DFT results

According to SG4, InPo2Sc (P-3m1, trigonal) has an E_f of -0.55 eV atom⁻¹.
At the PET-OMat-S (machine-learned potential) level, Au2PdTa (Pmmn, orthorhombic) shows an E_f of -0.23 eV atom⁻¹.
At the HSE06 level, MoNi5TaW (Cm, monoclinic) shows an E_f of 0.12 eV atom⁻¹.
At the LDA level, Nb5P6Ta (R3, rhombohedral) (remark: doubtful: it includes the strain energy of another functional's geometry) shows an E_f of -0.16 eV atom⁻¹.
According to r2SCAN, Ni3Cu7 (C2/m) has an E_f of 0.03 eV atom⁻¹.
At the r2SCAN+D3(BJ) level, C13H9BrN2O2Se (P21/c) shows an E_f of -0.08 eV atom⁻¹.
At the LDA level, Ge8S3Se4Te (P4/mmm, tetragonal) (remark: doubtful: it includes the strain energy of another functional's geometry) shows an E_f of -0.22 eV atom⁻¹.
At the r2SCAN level, Ge5SeSnTe5 (Cm, monoclinic) shows an E_f of -0.09 eV atom⁻¹.